DFT results

compound; space group; method; result
CoAsTe; Pbca; DFT-r2SCAN; "hole eff. mass (c direction) 0.39 m₀; hole effective mass along the a axis 0.58 m₀; mh* (∥ b) 1.1 m₀"
K4HI2Cl; P2/m; r²SCAN+rVV10; "mh* (∥ b) 3.7 m₀; hole band mass in a direction inclined at 3° to [001] 22 m₀"
Ra2CaB2O6; C2/m; DFT-r2SCAN; "mh* (∥ b) 1.6 m₀; hole mass 9° off the bc-plane normal 3.5 m₀; hole band mass in a direction inclined at 9° to [001] 45 m₀"
TiK2I2Cl4; I4/mmm; r²SCAN+rVV10; "mh* (ab plane) 2.3 m₀; hole eff. mass (c direction) 0.76 m₀"
UPr3O6Cl3; P63/m; DFT-r2SCAN; "mh* (ab plane) 1.4 m₀; hole eff. mass (c direction) 1.3 m₀"
Fe5O7F3; Pmn21; r²SCAN+U; "hole eff. mass (c direction) 1.9 m₀; mh* (∥ b) 1.9 m₀; hole effective mass along the a axis 12 m₀"
rhombohedral FeF3; R-3c; r²SCAN+U; "mh* (ab plane) 2.8 m₀; hole eff. mass (c direction) 2.7 m₀"
Cu3Na2FrP2; R-3m; DFT-r2SCAN; "mh* (ab plane) 0.37 m₀; hole eff. mass (c direction) 2.1 m₀"
HgNdCsTe3; Cmcm; r²SCAN+rVV10; "hole effective mass along the a axis 0.19 m₀; hole eff. mass (c direction) 1.2 m₀; mh* (∥ b) 1.8 m₀"
Zn2Ca2P3; C2/m; DFT-r2SCAN; "mh* (∥ b) 0.20 m₀; hole effective mass mh* at 5° from the (001) normal 0.61 m₀; hole mass 5° off the a-axis 4.7 m₀"
Np2FeKS4; Cmcm; DFT-r2SCAN; hole effective mass along the a axis 2.3 m₀
SnLa2I2; P-3m1; r²SCAN+rVV10; "mh* (ab plane) 1.1 m₀; hole eff. mass (c direction) 16 m₀"
AlBiBaO4; P21/m; DFT-r2SCAN; "mh* (∥ b) 6.8 m₀; hole mass 14° off the a-axis 8.0 m₀; hole effective mass mh* at 14° from the (001) normal 27 m₀"
AlCrF5; Immm; r²SCAN+U; hole effective mass along the a axis 1.5 m₀
Li2PuCl8; C2/m; r²SCAN+rVV10; "hole band mass in a direction inclined at 11° to [001] 1.8 m₀; hole mass 11° off the bc-plane normal 15 m₀"
CrKP2O5S2; C2; DFT-r2SCAN; "mh* (∥ b) 2.4 m₀; mh* normal to the bc plane 4.8 m₀; hole eff. mass (c direction) 33 m₀"
Gd2CaK7B15O30; R32; DFT-r2SCAN; "mh* (ab plane) 3.8 m₀; hole eff. mass (c direction) 4.5 m₀"
Tl2ZnGeS4; I-42m; r²SCAN+rVV10; "mh* (ab plane) 0.51 m₀; hole eff. mass (c direction) 6.8 m₀"
Tl2AsHS4; P1; r²SCAN+rVV10; "mh* (14° from b) 0.50 m₀; hole effective mass mh* at 15° from the (001) normal 0.96 m₀; hole mass 17° off the a-axis 1.6 m₀"
sodium magnesium phosphate; Pnma; DFT-r2SCAN; "mh* (∥ b) 2.6 m₀; hole effective mass along the a axis 30 m₀"
KLi2BO3; Pnma; DFT-r2SCAN; mh* (∥ b) 3.4 m₀
IrAgF5; C2/c; DFT-r2SCAN; "hole effective mass mh* at 9° from the (001) normal 3.1 m₀; hole mass 9° off the a-axis 3.5 m₀; mh* (∥ b) 8.5 m₀"
CrPSeS3; C2/m; r²SCAN+rVV10; "hole effective mass along [101] 2.2 m₀; mh* (∥ b) 2.6 m₀; hole band mass in a direction inclined at 28° to [001] 34 m₀"
Ca3SrS4; P4/mmm; DFT-r2SCAN; "mh* (ab plane) 0.84 m₀; hole eff. mass (c direction) 1.0 m₀"
KCuZnS2; Cmme; DFT-r2SCAN; "hole effective mass along the a axis 0.66 m₀; mh* (∥ b) 3.5 m₀; hole eff. mass (c direction) 3.7 m₀"
VTaKO5; C2/c; r²SCAN+U; "hole mass 13° off the bc-plane normal 3.1 m₀; hole band mass in a direction inclined at 13° to [001] 11 m₀"
Mn5SnP6O24; P1; r²SCAN+U; "m*h (5° off [1−1−1]) 2.0 m₀; m*h (6° off [1−11]) 3.3 m₀; m*h (6° off [11−1]) 4.0 m₀"
Cs2RbCd2F7; I4/mmm; DFT-r2SCAN; mh* (ab plane) 1.4 m₀
C12H20Ge2O2; P21/c; r²SCAN+rVV10; hole effective mass along the a axis 0.89 m₀
Sn2GaK5; P21/m; DFT-r2SCAN; "mh* (∥ b) 1.5 m₀; hole band mass in a direction inclined at 14° to [001] 2.1 m₀; hole mass 14° off the bc-plane normal 3.4 m₀"
BaIn2Te4; I4/m; r²SCAN+rVV10; "mh* (ab plane) 1.4 m₀; hole eff. mass (c direction) 0.30 m₀"
TiCdAg2S4; I-42m; DFT-r2SCAN; mh* (ab plane) 0.98 m₀